Computed values

formula  case  theory  remark  reaction barrier measured from the adsorbed reactant [eV]  transition-state energy referenced to the vapor-phase reactant [eV]
reaction Rh(Me-amd)(CO)2* → Rh(CO)2* + Me-amd* on Rh(111)  Me-amd: N,N'-dimethylacetamidinate  optB88-vdW//rev-vdW-DF2  the same calculation in rev-vdW-DF2 missed its lab check  0.26  -3.25